Calculated properties

| compound | space group | system | functional | volume [Å³ per atom] |
|---|---|---|---|---|
| orthorhombic BrF$_2$K$_3$ | Immm, no. 71 | - | SevenNet-0 (machine-learned potential) | 26.5 |
| trigonal Al$_3$BiInP$_3$ | P3m1, no. 156 | at 3 GPa | HSE | 23.4 |
| Cd3ZnTe4 | Amm2 | - | PET-OMat-S (machine-learned potential) | 34.6 |
| orthorhombic MgO$_4$PtZn | Imma, no. 74 | - | r²SCAN | 11.0 |
| monoclinic Ba$_2$Nb$_2$O$_7$ | C2/m, no. 12 | at 12 GPa | BEEF-vdW | 14.9 |
| cubic Cs$_2$Te | Fm$\bar{3}$m, no. 225 | - | r²SCAN+D3(BJ) | 58.7 |
| famatinite-type AsCu$_3$Se$_4$ | - | +0.8% uniaxial strain along [001] | r²SCAN | 21.4 |
| trigonal Cs$_2$S$_3$TeY$_2$ | P3m1, no. 156 | - | SCAN | 31.2 |